Q: What does r²SCAN+rVV10 give for hexafluoroacetylacetone (enol) adsorbed on Si(100)-(2×1), with one Cl on each dimer atom (not dissociated, surface concentration 0.85E14 cm-2)?
A: The net QTAIM charge of the adsorbate is -0.01 e and the adsorption-induced change in vacuum level, ΔE_vac is -0.07 eV.

Q: What does rev-vdW-DF2 give for PF3 adsorbed on Si-terminated tetragonal MoSi2(112) precovered with 15.7 Si per nm² (1.65 nm² cell) (remark: the search may have missed a lower arrangement of the layer; the layer is metastable)?
A: The net atoms-in-molecules (AIM) charge of the adsorbate is -1.02 e, the adsorption-induced work function shift Δφ is 0.17 eV and the highest harmonic wavenumber of the adsorbate is 816 cm-1.

Q: What does rev-vdW-DF2 give for O* on Mo(110) with 16.9 pre-adsorbed Si* per nm² (slab cell with a surface area of 1.12 nm²) (remark: the surface itself rearranges; the layer rearranges into a higher form than its reference, and a lower one may exist)?
A: The net atoms-in-molecules (AIM) charge of the adsorbate is -1.61 e, the adsorption-induced work function shift Δφ is 0.12 eV and the highest harmonic wavenumber of the adsorbate is 635 cm-1.

Q: What does r²SCAN+rVV10 give for MeSO3H adsorbed on Ru(0001), with a quarter layer of O in hcp hollows (2×2) (not dissociated, surface concentration 0.99E14 cm-2) (remark: at best metastable, as a reacted form is lower in r2SCAN+rVV10)?
A: The net QTAIM charge of the adsorbate is 0.01 e and the ΔWF on adsorption is -0.08 eV.

Task: estimate the r²SCAN+rVV10 result for Hf(OMe)4 adsorbed on 4H-SiC(0001), with one OH on each top Si atom (coverage 1.02 per nm², intact) (remark: an idealized termination).
Answer: net QTAIM charge of the adsorbate 0.06 e and adsorption-induced change in vacuum level, ΔE_vac 0.12 eV

Q: What does r²SCAN+rVV10 give for HF/aminated m-HfO2(001) (3.8 μ-NH2 and 3.8 μ-OH per nm²) (not dissociated, surface concentration 0.95E14 cm-2) (remark: the surface is metastable, as it has a lower form; at best metastable, as a reacted form is lower in r2SCAN+rVV10)?
A: The net QTAIM charge of the adsorbate is -0.07 e and the adsorption-induced change in vacuum level, ΔE_vac is 0.50 eV.

Task: estimate the rev-vdW-DF2 result for Si* on Rh(211) with 20.6 pre-adsorbed Si* per nm² (slab cell with a surface area of 1.07 nm²) (remark: the surface itself rearranges; the layer rearranges into a lower form than its reference; an adsorbed state may be short-lived; the layer has a lower arrangement that the search missed).
Answer: net atoms-in-molecules (AIM) charge of the adsorbate 0.10 e, adsorption-induced work function shift Δφ -0.06 eV and highest harmonic wavenumber of the adsorbate 281 cm-1

Task: estimate the rev-vdW-DF2 result for the SiCH3 adsorbate on the Si termination of TiSi(210) (axis convention b < c < a).
Answer: net atoms-in-molecules (AIM) charge of the adsorbate -0.31 e, adsorption-induced work function change at a coverage of one adsorbate per 0.97 nm² -0.39 eV and highest harmonic wavenumber of the adsorbate 3023 cm-1

Task: estimate the r²SCAN+rVV10 result for TaI5 adsorbed on the hydroxylated (0001) surface of α-Al2O3, with 15.3 bridging OH groups per nm² (not dissociated, surface concentration 0.73E14 cm-2) (remark: a bond of the surface opens).
Answer: net QTAIM charge of the adsorbate -0.28 e and adsorption-induced change in vacuum level, ΔE_vac 2.68 eV

Q: What does r²SCAN+rVV10 give for SiF4 on clean Si0.5Ge0.5(100)-p(2×2) with buckled dimers (not dissociated, surface concentration 0.82E14 cm-2) (remark: one random arrangement of the alloy; at best metastable, as a reacted form is lower in r2SCAN+rVV10)?
A: The net QTAIM charge of the adsorbate is -0.06 e and the adsorption-induced change in vacuum level, ΔE_vac is 0.00 eV.

Task: estimate the r²SCAN+rVV10 result for AlMe2Cl adsorbed on bare CoSi2(111), ending in a Si-Co-Si trilayer (not dissociated, surface concentration 0.91E14 cm-2) (remark: at best metastable, as a reacted form is lower in r2SCAN+rVV10).
Answer: net QTAIM charge of the adsorbate -0.01 e and ΔWF on adsorption -0.16 eV

Task: estimate the rev-vdW-DF2 result for CH2CNCH2 on the (111) surface of copper.
Answer: net atoms-in-molecules (AIM) charge of the adsorbate -0.41 e, adsorption-induced work function change at a coverage of one adsorbate per 0.9 nm² -0.91 eV and highest harmonic wavenumber of the adsorbate 3113 cm-1